DFT results

We ran r²SCAN on CuSbTe2 (space group P63mc) and found that its shear modulus is 22 GPa and its tensile modulus is 59 GPa.
When ZrRhAs (space group F4̄3m, no. 216) is calculated with PBEsol, the density ρ is 8.14 g/cm^3 and the energy relative to competing phases is 99 meV/atom.
When MgHf2ZrN4 (space group P4/mmm) is calculated with r²SCAN, the 633 nm reflectivity contrast between light polarizations is 13 points, the imaginary part of the interband dielectric function averaged over 800–2500 nm is 0.5, the average C_abs/V of a small sphere in water (λ = 700–1350 nm) is 6.4 μm² per μm³ and the average C_abs/V of a small sphere in water (λ = 400–700 nm) is 44.0 μm² per μm³.
When Na3NdCl6 (space group R3) is calculated with r2SCAN+rVV10, the shear modulus is 9 GPa and the tensile modulus is 24 GPa.
We ran r2SCAN, from the Fermi surface on Ti3O (space group R-3c) and found that its direction-averaged plasma frequency is 2.00 eV.
When Cs₂Au₆Br (space group P3̄, no. 147) (wavelength: 633, thickness: 10) is calculated with r2SCAN, from the optical spectrum, the conduction-electron plasma energy is 5.37 eV.
When Ba4AgHgGeSb (space group R3m) is calculated with r²SCAN, the net magnetic moment μ is 0.0 μB per atom.
We ran r2SCAN+U on NaCa₂GdFe₄Ti₈O₂₄ (space group Pmm2, no. 25) (remark: the magnetic order is undecided) and found that its net magnetic moment μ is 0.6 μB per atom.
We ran r2SCAN+rVV10 on CsAu₃SnSi₂Te₆ (space group P3, no. 143) and found that its formation energy is -0.2 eV atom⁻¹.
We ran r²SCAN on orthorhombic palladium diselenide (space group Pbca, no. 61) and found that its B_0 is 34 GPa.
When TlInAl₂As₄ (space group I4̄, no. 82) is calculated with r2SCAN+rVV10, the net magnetic moment μ is 0.0 μB per atom.
When Cs₄NaLu₃Ta₂O₁₂ (space group P2₁2₁2, no. 18) is calculated with r2SCANh (remark: without LO-TO splitting), the highest optical phonon frequency at Γ is 717 cm^-1.